Computed values

DFT-r2SCAN predicts that a (V_As + 2H) defect near the Al2O3/In0.5Ga0.5As(001) interface with cation termination of the In0.5Ga0.5As (2.0 Å into In0.5Ga0.5As from interface 1 (cation-terminated top (001) face of In0.5Ga0.5As, in contact with Al2O3)) (remark: one site in one model; a metastable level in HSE06; the passivant doesn't stay bonded at the defect; includes a wider rearrangement of the stack; its depth differs with its charge; the same calculation in HSE06 missed its lab check) has an ε(+3/+2) − E_VBM, In0.5Ga0.5As of 0.18 eV.